DFT results

α-cristobalite SiO2(101) with 4.9 single silanols per nm², band of the C-C stretch of CH bonded to two C and Ru (mixed with the bend of CH bonded to two C and Ru; the higher in wavenumber of 2 such; 2 modes per cell) at the reacting site before the step O-Ru(C5H5)* + H2O → O-Ru(OH)* + CpH (earlier: RuCp2 binds at O-H and loses Cp as CpH), 1.6 nm² cell
functional: GGA-PBEsol
remark: not checked against measurements
absolute IR intensity A per cell (E-field perpendicular to the surface): 0.4 km/mol